At the DFT (PBEsol) level, the (010) surface of Ca2N2S in C2/c (7.7 Å film) shows a work function of 2.96 eV.

According to r2SCAN+SOC, the (11-20) surface of Ga2AgAu2Sc in P-3m1, no. 164 (t_film = 8.9 Å) has a work function of 4.42 eV.

At the SOGGA level, SrIrSi in P213 shows a N(E) within ~0.4 eV of E_F of 0.600 states/eV per atom.

At the Stillinger-Weber (force field) level, HgCd3S2SeTe in Amm2, no. 38 shows a bulk modulus of 54 GPa.

At the r2SCAN+SOC level, the (110) surface of Cu4PdPt4 in I4/mmm, no. 139 (t_film = 11.3 Å) shows a work function of 5.04 eV.

At the r2SCAN meta-GGA level, Ca2Rh2Fe2AsP3 in C2 shows a N(E) within ~0.4 eV of E_F of 0.479 states/eV per atom and a mixing enthalpy with respect to I-4m2 CaRhFeP2 and I-4m2 CaRhFeAs2 of 4.142 meV atom⁻¹.

According to HISS, the (11-20) surface of CdScCsBr6 in P312, no. 149 (t_film = 14.0 Å) has an E_vac − E_CBM of 3.38 eV.

At the r2SCAN meta-GGA level, the (11-20) surface of ZrHf2C2N in P3m1, no. 156 (t_film = 8.1 Å) shows a work function of 3.24 eV.

At the HSE06 hybrid DFT level, Zn7HgS7Te in Pm, no. 6 shows a calculated widest gap in the density of states around E_F of 1.511 eV and a calculated HOMO-LUMO gap of 1.511 eV.

According to DFT (PBEsol), the (11-20) surface of BaNiF6 in R-3m (11.0 Å film) has a surface energy σ of 0.22 J/m2.

According to PET-OMat-S+D3(BJ) (machine-learned potential), WMo2Se3Te3 in Cm has a G_Hill of 29.16 GPa, an aggregate Young's modulus Y (VRH) of 74.27 GPa and a VRH Poisson's ratio of 0.274.

At the r2SCAN meta-GGA level, the (010) surface of ordered Si0.5Ge0.5 in Cm, no. 8 (7.9 Å layer with hydrogen surface passivation) shows a distance between the slab's top and bottom atomic planes, not counting H of 5.880 Å and a minimum interatomic distance excluding H atoms of 2.340 Å.

According to r2SCAN0, Ti substituting for Sc in ScIn2N3 in P-3m1 (1 in 4) has a calculated HOMO-LUMO gap of 2.289 eV, a net spin magnetization integrated over the cell of 1 μB and a largest atomic spin magnetic moment of 0.802 μB.

At the WC level, AgF3 in Pnma (remark: doubtful: it includes the strain energy of another functional's geometry) shows a formation enthalpy of -1.01 eV/atom.

According to DFT (PBEsol), the point defect v_W[0] in W2V2CN3 in Fmm2, no. 42 (24-atom supercell, referenced to the pure elements) has an E_f of 3.02 eV.

According to mBEEF, the (001) surface of Ba5P4 in Cmce, no. 64 (t_film = 16.7 Å) has a valence band maximum below the vacuum level of 2.25 eV.

At the r2SCAN meta-GGA level, Ga substituting for Fe in Hf3FeN in Cmcm (1 in 6) (remark: doubtful) shows an energy of substitution of -1.05 eV.

At the HSE06+D3 level, Sn3O4 in P21/c, no. 14 shows a cell length a of 8.147 Å, a b-axis length of 4.853 Å, a lattice parameter c of 5.764 Å and a lattice angle β of the conventional cell of 94.48 degrees.

At the HSE06 hybrid DFT level, the (001) surface of MgNb2S4 in Pnnm (8.4 Å film) shows a valence band maximum below the vacuum level of 4.60 eV.

According to DFT (PBEsol), NiCaAsN in P4/nmm, no. 129 has a formation enthalpy of -0.72 eV/atom.

At the GAM level, the (110) surface of TaSe4 in P4/mcc, no. 124 (t_film = 16.7 Å) shows a work function of 3.81 eV.

According to r2SCAN meta-GGA, PdPt3Sr2Si4 in P-4m2, no. 115 has a cell length a of 4.313 Å and a lattice parameter c of 9.867 Å.

At the HSE06 hybrid DFT level, the (10-10) surface of Fe3Y2Si in P63/mmc, no. 194 (t_film = 8.8 Å) (remark: doubtful: the result may have an error that comes from the set-up or the analysis) shows a largest atomic spin magnetic moment of 2.964 μB.

According to r2SCAN meta-GGA, the (010) surface of V2SrO6 in C2/m, no. 12 (t_film = 5.4 Å) has a valence band maximum below the vacuum level of 6.82 eV.

At the PET-OMat-S (machine-learned potential) level, NiCu3Ca8 in Pm, no. 6 shows a G_Hill of 11.98 GPa, an aggregate Young's modulus Y (VRH) of 31.09 GPa, a highest phonon frequency at q = 0 for the cell used in the calculation of 191.6 cm^-1, a mixing enthalpy with respect to Pnma Ca2Ni and Pnma Ca2Cu of -0.335 meV atom⁻¹, a VRH Poisson's ratio of 0.298 and a longitudinal sound velocity v_l (polycrystalline) of 3.957 km/s.

According to HISS, the (001) surface of MgBaS2 in Pnma, no. 62 (t_film = 20.7 Å) has a calculated energy band gap of 3.57 eV.

According to DFT (PBEsol), the (11-20) surface of MnPdS2 in R-3m (6.2 Å film) has a surface energy σ of 0.73 J/m2.

At the HSE06 hybrid DFT level, the (10-11) surface of Al4Cu in R-3m, no. 166 (t_film = 9.7 Å) shows a N(E) within ~0.2 eV of E_F of 0.248 states/eV per atom.

At the EAM (force field) level, FeAg4Pd2Cu2 in Cm shows an atomic volume of 15.0 Å³/atom.

According to r2SCAN meta-GGA, Mn substituting for Ti in TiPdSi in P-62m (1 in 9) has a cell length a of 6.419 Å, a lattice parameter c of 3.727 Å, an average nearest-neighbor distance at the 11-coordinate dopant site of 2.803 Å and a change in cell volume per atom of -0.073 %.

According to HSE06 hybrid DFT, the (110) surface of La5AgIn4 in P4/mmm (7.8 Å film) has a calculated energy band gap of 0.00 eV.

According to SevenNet-l3i5+D3(BJ) (machine-learned potential), GeSSe in P21/c, no. 14 has a bulk modulus of 16 GPa.